DFT results

According to rev-vdW-DF2, VZn₃ [Pm3̄m, no. 221] has a minimum V-Zn distance of 2.689 Å and a nearest-neighbour Zn-Zn distance of 2.689 Å.